DFT results

- two H trapped at one O vacancy in amorphous InGaZnO₄, site mean: HISS (remark: a learned potential made the glass; not checked against measurements) minimum activation barrier for one-step conversion of two M–H bonds to one M–H bond and one O–H bond at charge 0 1.59 eV, lowest elementary-step migration energy of metal-bound H to another metal, charge 0 0.83 eV